WSiGe [Cmmm], (1,1) superlattice by DFT-LDA -> Ge–neighbour distance averaged over the 10 closest atoms 2.650 Å